NiGeO3 (space group Cmcm); PBEsol; net magnetic moment μ 0.4 μB/atom
CuAl2O4 (space group P-42m); PBEsol; net magnetic moment μ 0.1 μB/atom
VCuTe₂ (vanadium copper telluride) (space group P2₁/m), up-up-down-down magnetic structure; r2SCAN; net magnetic moment μ 0.0 μB/atom
Ir-Fe compound IrFe₈ (space group I4/mmm); r2SCAN (remark: doubtful: it relaxed to a cell whose proportions differ from the given one's by over 8%); net magnetic moment μ 2.6 μB/atom
NiCu₃O₆ (nickel copper oxide) (space group Cmmm); AM05; net magnetic moment μ 0.1 μB/atom
Mn₂AuSnS₄ (manganese gold tin sulfide) (space group I-42m); PBEsol; net magnetic moment μ 0.0 μB/atom
CaInVF₆ (calcium indium vanadium fluoride) (space group P312); LDA+U; net magnetic moment μ 0.2 μB/atom
ScFe4Ga (space group F-43m), spins parallel; WC; net magnetic moment μ 1.0 μB/atom
Ru-Ga compound Ru₃Ga (space group Fm-3m); r2SCAN; net magnetic moment μ 0.7 μB/atom
Mn-Au compound MnAu₃ (space group I4/mmm); MS-B86bl (remark: not the ground state); net magnetic moment μ 1.1 μB/atom
SmCoSi (samarium cobalt silicide) (space group P4/nmm); PBEsol+SOC; net magnetic moment μ 2.0 μB/atom
Co-Fe compound CoFe₇ (space group Fm-3m); HSE06; net magnetic moment μ 2.9 μB/atom
oxygen (space group P4₂/mnm), at 2 GPa; LDA; net magnetic moment μ 1.0 μB/atom
Li-Zr-Co-Pb compound LiZrCoPb (space group P4₂/mmc); r2SCAN; net magnetic moment μ 0.1 μB/atom
VGaF₃ (vanadium gallium fluoride) (space group Pm-3m), +2% biaxial (001) strain at constant perpendicular cell length; r2SCAN; net magnetic moment μ 0.0 μB/atom
manganese(II) carbonate (space group P2/c), uud state; SCAN+rVV10; net magnetic moment μ 0.3 μB/atom
Mg2 Mn2 S3 Se1 (space group Cm); HSE06; net magnetic moment μ 0.0 μB/atom
In2MnSn2S6 (space group C2/m); HSE06; net magnetic moment μ 0.5 μB/atom
FeGaO₄ (iron gallium oxide) (space group I4₁md), biaxial ε∥ = -1.6%, (001) plane; PBEsol; net magnetic moment μ 0.0 μB/atom
Mn-Al-Pt compound Mn₂AlPt (space group P4/mmm); r2SCAN+SOC (remark: not the ground state); net magnetic moment μ 1.8 μB/atom
Nb-Co-Mo compound Nb₂CoMo₆ (space group C2/m); PBEsol; net magnetic moment μ 0.2 μB/atom
Ag2 Cr1 F1 S2 (space group P-3m1), spin-parallel state; HSE06; net magnetic moment μ 0.5 μB/atom
Mn-Ag-Cu-Al compound MnAgCuAl (space group F-43m), biaxial ε∥ = -2%, (001) plane; PBEsol+SOC; net magnetic moment μ 0.9 μB/atom
TaFeB (space group Cmcm), at 8 GPa; r2SCAN; net magnetic moment μ 0.7 μB/atom
Ni-Sn compound Ni₇Sn (space group P-6m2); r2SCAN; net magnetic moment μ 0.5 μB/atom
Co-Au-Mg compound CoAu₄Mg₃ (space group I4/mmm); LDA; net magnetic moment μ 0.2 μB/atom
NpCuSe₂ (neptunium copper selenide) (space group P2₁/c); PBEsol; net magnetic moment μ 1.0 μB/atom
Rh-Cu-Ag compound Rh₃Cu₂Ag₂ (space group I4/mmm); r2SCAN; net magnetic moment μ 0.1 μB/atom
Ba1 S1 Se2 V1 (space group Amm2), ferromagnetic; PBEsol; net magnetic moment μ 0.2 μB/atom
Gd2BiO2 (space group I4/mmm), -1% biaxial strain in the (001) plane; HSE12s; net magnetic moment μ 2.8 μB/atom
Cd₂CuC₁₀N₄O₈H₁₄Cl₄ (space group P-1); PBEsol+SOC; net magnetic moment μ 0.0 μB/atom
Sr₂FeTaO₆ (strontium iron tantalum oxide) (space group Fm-3m); r2SCAN+SOC; net magnetic moment μ 0.5 μB/atom